{"compound": "MoSn2S2Se4", "space_group": "P3m1", "system": "at 3 GPa", "method": "r2SCAN+rVV10", "relative volume variation [%]": -6.819}
{"compound": "tetragonal pentatungsten trisilicide", "system": "at a pressure of 6 GPa", "method": "r2SCAN", "relative volume variation [%]": -1.988}
{"compound": "Pd3Ni13", "space_group": "P-6m2", "system": "at 10 GPa", "method": "PBEsol", "relative volume variation [%]": -4.022}
{"compound": "CoPd", "space_group": "R-3m", "system": "at 12 GPa", "method": "PBEsol", "relative volume variation [%]": -4.828}